Calculated properties

TaW2C3 [P-6m2], (11-20) face, thickness t = 7.3 Å; r2SCAN meta-GGA; average DOS within approximately ±0.2 eV of the Fermi level: 0.514 states/eV per atom
TiS2 [P-3m1], sheet, 2 layers; WC (remark: doubtful); average DOS within approximately ±0.2 eV of the Fermi level: 0.149 states/eV per atom
NiSi2 [Fm-3m], (111) face, thickness t = 15.7 Å; r2SCAN meta-GGA; average DOS within approximately ±0.2 eV of the Fermi level: 0.312 states/eV per atom
CoPtAl2 [P4/mmm], (110) face, thickness t = 6.4 Å; GGA-PBE; average DOS within approximately ±0.2 eV of the Fermi level: 0.474 states/eV per atom; spin polarization near the Fermi level: -4.31 %; maximum site-projected spin moment: 0.332 Bohr magnetons
Co [Fm-3m], (110) surface, 5.0 Å film; GGA-PBE; average DOS within approximately ±0.2 eV of the Fermi level: 1.230 states/eV per atom; spin polarization near the Fermi level: -72.40 %; maximum site-projected spin moment: 1.838 Bohr magnetons
V2WTi [Fm-3m], (110) surface, 4.3 Å film; GGA-PBE; average DOS within approximately ±0.2 eV of the Fermi level: 1.675 states/eV per atom
MnFe3 [R-3m]; GGA-PBEsol (remark: doubtful); average DOS within approximately ±0.2 eV of the Fermi level: 1.632 states/eV per atom; ⟨v_F⟩: 3.080 10⁵ m/s
Cs4NF [C2/m], (010) face, thickness t = 9.0 Å; GGA-PBE (remark: doubtful); average DOS within approximately ±0.2 eV of the Fermi level: 0.580 states/eV per atom
Ta5Nb [P2/m]; GGA-PBEsol; average DOS within approximately ±0.2 eV of the Fermi level: 1.313 states/eV per atom
Ni, (001) face, thickness t = 5.2 Å; GGA-PBE; average DOS within approximately ±0.2 eV of the Fermi level: 1.554 states/eV per atom; spin polarization near the Fermi level: -78.42 %; maximum site-projected spin moment: 0.755 Bohr magnetons
C14 HfOs2, (10-10) face, thickness t = 9.0 Å; r2SCAN meta-GGA; average DOS within approximately ±0.2 eV of the Fermi level: 1.050 states/eV per atom
TaMoC2 [P-6m2]; r2SCAN meta-GGA; average DOS within approximately ±0.2 eV of the Fermi level: 0.504 states/eV per atom; ⟨v_F⟩: 3.751 10⁵ m/s
W2MoSi6 [C2/m]; optB86b-vdW (remark: doubtful); average DOS within approximately ±0.2 eV of the Fermi level: 0.086 states/eV per atom
beta-tin Si [I41/amd], (001) face, thickness t = 10.5 Å; r2SCAN meta-GGA; average DOS within approximately ±0.2 eV of the Fermi level: 0.319 states/eV per atom
Mn2AlB2 MAB phase [Cmmm], (100) surface, 5.7 Å film; GGA-PBEsol; average DOS within approximately ±0.2 eV of the Fermi level: 0.548 states/eV per atom; spin polarization near the Fermi level: -25.83 %; maximum site-projected spin moment: 2.141 Bohr magnetons
ordered TiSe0.5S0.5 [P-6m2]; r2SCAN meta-GGA; average DOS within approximately ±0.2 eV of the Fermi level: 0.595 states/eV per atom; ⟨v_F⟩: 2.374 10⁵ m/s